DFT results

At the transition-state theory on r²SCAN+rVV10 level, the reaction Ru(chd)(CO)3 → Ru(chd)(CO)2* + CO (Ru(chd)(CO)3 = tricarbonyl(1,3-cyclohexadiene)ruthenium) at a full inhibitor layer of acetic acid (bound by AcOH + OH* → C2H3O2* + H2O; 3.4 per nm²) on a-SiO<sub>2</sub> slab with 4.1 surface OH per nm² (1.45 nm² cell, gas at 10 Pa) (remark: not checked against measurements; one patch of a glass that a learned potential made; the slab has a lower form; with estimated vibrations) shows a log10 of the rate constant of desorption of the gaseous product in s⁻¹ (250 °C) of 11.1 and a log10 of the reaction probability per collision (250 °C) of -14.7.